Computed values

Compound	System	Functional	Shortest bond length As-O [Å]	Longest bond length As-O [Å]
gaseous triethoxyarsine (As(OEt)3)	As atom (bonded to 3 O), isolated-molecule calculation	r2SCAN+rVV10	1.76	1.80